DFT results

Task: estimate the PBEsol result for the MnBaPF(100) surface [P4/nmm, No. 129] (d_slab = 3.9 Å).
Answer: density of states within about 0.2 eV of the Fermi level 0.474 states/eV per atom, spin polarisation near the Fermi level -71.70 % and largest spin moment on one atom 2.509 μB

Task: estimate the PBEsol result for RuMoTi2Sr4O12 [I4/mmm, No. 139].
Answer: bulk modulus 190 GPa

Q: What does SOGGA give for Zn4Pt5Sc [P4/mmm, No. 123]?
A: The density of states within about 0.2 eV of the Fermi level is 0.325 states/eV per atom.

Task: estimate the SevenNet-0 (machine-learned potential) result for ZnNiRuSc [F-43m, No. 216].
Answer: formation energy -0.4 eV per atom

Task: estimate the HSEsol result for a neutral S-site vacancy (site 1 of 4) in Sn2TaZrS8 [P2/m, No. 10] (24 atoms/cell).
Answer: density of states within about 0.4 eV of the Fermi level 0.190 states/eV per atom

Task: estimate the r2SCAN result for neutral Si on the In site in InZr4SiC2 [P-6m2, No. 187] (32-atom cell, μi = μi(pure element)).
Answer: formation energy 0.3 eV

Q: What does LDA give for the AlPt5(110) surface [P4/mmm, No. 123] (d_slab = 5.9 Å) (remark: doubtful: it includes the strain energy of another functional's geometry)?
A: The surface energy is 2.2 J/m².

Q: What does LDA give for a sheet of Hf2NbTe2 [I4/mmm] (1 layer) (remark: doubtful)?
A: The density of states within about 0.2 eV of the Fermi level is 0.539 states/eV per atom.